- Mg-doped wurtzite GaN with 18.8% cation substitution and compensating N vacancies on 6.25% of N sites, fully relaxed, single Ga39Mg9N45 SQS: HSE06 (remark: the same calculation in r2SCAN+rVV10 missed its lab check) basal-plane high-frequency permittivity ε∞,11, 3 ∥ c 5.07, high-frequency dielectric constant parallel to the c axis 5.18
- lithium- and zirconium-codoped wurtzite GaN, with 2.08% and 4.17% of cation sites occupied, respectively, fully relaxed, single Ga45Zr2LiN48 SQS: HSE06 (remark: the same calculation in r2SCAN+rVV10 missed its lab check) basal-plane high-frequency permittivity ε∞,11, 3 ∥ c 5.19, high-frequency dielectric constant parallel to the c axis 5.34
- wurtzite ZnO with Mg on 16.7% of the cation sites, (0001) film at 0% biaxial strain, one quasi-random Zn40Mg8O48 cell: PBEsol (remark: the same calculation in r2SCAN+rVV10 missed its lab check) basal-plane high-frequency permittivity ε∞,11, 3 ∥ c 4.55, high-frequency dielectric constant parallel to the c axis 4.65
- wurtzite Al0.67Sc0.33N:Si with 12.5% cation-site substitution and 4.17% of cation sites vacant for charge compensation, fully relaxed, single Al24Sc16Si6N48 SQS: PBEsol (remark: the same calculation in r2SCAN+rVV10 missed its lab check) basal-plane high-frequency permittivity ε∞,11, 3 ∥ c 5.46, high-frequency dielectric constant parallel to the c axis 5.69
- AlN (wurtzite), Sc content 41.7% of cation sites, (0001) film, in-plane biaxial strain +3%, a single quasi-random Al28Sc20N48 configuration: r2SCAN (remark: the same calculation in r2SCAN+rVV10 missed its lab check) basal-plane high-frequency permittivity ε∞,11, 3 ∥ c 5.22, high-frequency dielectric constant parallel to the c axis 5.60
- wurtzite Al0.75Sc0.25N with Ga on 8.33% of the cation sites, stress-free, one quasi-random Al32Sc12Ga4N48 cell: r²SCAN+rVV10 (remark: this method missed its lab check) basal-plane high-frequency permittivity ε∞,11, 3 ∥ c 4.88, high-frequency dielectric constant parallel to the c axis 5.09
- magnesium- and zirconium-codoped wurtzite GaN, with 12.5% and 12.5% of cation sites occupied, respectively, fully relaxed, single Ga36Mg6Zr6N48 SQS: HSE06 (remark: the same calculation in r2SCAN+rVV10 missed its lab check) basal-plane high-frequency permittivity ε∞,11, 3 ∥ c 5.30, high-frequency dielectric constant parallel to the c axis 5.49
- AlN (wurtzite), Gd content 16.7% of cation sites, fully relaxed, single Al40Gd8N48 SQS: PBEsol (remark: the same calculation in r2SCAN+rVV10 missed its lab check) basal-plane high-frequency permittivity ε∞,11, 3 ∥ c 5.29, high-frequency dielectric constant parallel to the c axis 5.44
- wurtzite GaN with Sr on 16.7% of the cation sites and Ge on 16.7% of the cation sites, stress-free, one quasi-random Ga32Sr8Ge8N48 cell: PBEsol (remark: the same calculation in r2SCAN+rVV10 missed its lab check) basal-plane high-frequency permittivity ε∞,11, 3 ∥ c 6.61, high-frequency dielectric constant parallel to the c axis 6.72
- zinc- and zirconium-codoped wurtzite GaN, with 12.5% and 12.5% of cation sites occupied, respectively, fully relaxed, single Ga36Zn6Zr6N48 SQS: LDA (remark: the same calculation in r2SCAN+rVV10 missed its lab check) basal-plane high-frequency permittivity ε∞,11, 3 ∥ c 6.35, high-frequency dielectric constant parallel to the c axis 6.62
- AlN (wurtzite), La content 8.33% of cation sites, (0001) film, in-plane biaxial strain +2%, a single quasi-random Al44La4N48 configuration: r²SCAN+rVV10 (remark: this method missed its lab check) basal-plane high-frequency permittivity ε∞,11, 3 ∥ c 4.72, high-frequency dielectric constant parallel to the c axis 4.82
- GaN (wurtzite), Y content 8.33% of cation sites, (0001) film, in-plane biaxial strain 0%, a single quasi-random Ga44Y4N48 configuration: r²SCAN+rVV10 (remark: this method missed its lab check) basal-plane high-frequency permittivity ε∞,11, 3 ∥ c 5.59, high-frequency dielectric constant parallel to the c axis 5.73
- zinc- and silicon-codoped wurtzite GaN, with 12.5% and 12.5% of cation sites occupied, respectively, fully relaxed, single Ga36Zn6Si6N48 SQS: r²SCAN+rVV10 (remark: this method missed its lab check) basal-plane high-frequency permittivity ε∞,11, 3 ∥ c 5.35, high-frequency dielectric constant parallel to the c axis 5.54
- zinc- and zirconium-codoped wurtzite AlN, with 8.33% and 8.33% of cation sites occupied, respectively, (0001) film, in-plane biaxial strain -3%, a single quasi-random Al40Zn4Zr4N48 configuration: LDA (remark: the same calculation in r2SCAN+rVV10 missed its lab check) basal-plane high-frequency permittivity ε∞,11, 3 ∥ c 5.03, high-frequency dielectric constant parallel to the c axis 5.41
- wurtzite ZnO:La with 4.17% cation-site substitution and 2.08% of cation sites vacant for charge compensation, fully relaxed, single Zn45La2O48 SQS: HSE06 (remark: the same calculation in r2SCAN+rVV10 missed its lab check) basal-plane high-frequency permittivity ε∞,11, 3 ∥ c 3.72, high-frequency dielectric constant parallel to the c axis 3.80
- GaN (wurtzite), Lu content 33.3% of cation sites, (0001) film, in-plane biaxial strain -2%, a single quasi-random Ga32Lu16N48 configuration: PBEsol (remark: the same calculation in r2SCAN+rVV10 missed its lab check) basal-plane high-frequency permittivity ε∞,11, 3 ∥ c 6.28, high-frequency dielectric constant parallel to the c axis 6.46